Calculated properties

compound  symmetry  case  measured  functional  calculated bandgap energy [eV]
AuLaSe2  C2/m, no. 12  at the lattice parameters of LaAuS2  -  LDA  1.0
Lu2OSeF2  R-3m, no. 166  -2% (11-20) biaxial strain  -  HSE06  3.9
AlHg2KS4  I222, no. 23  under 1.5 GPa  -  RS-DDH  2.7
calcium ferrite-type In2SrO4  -  -  band gap 3.6 eV (tunnel structure)  HSE06  3.5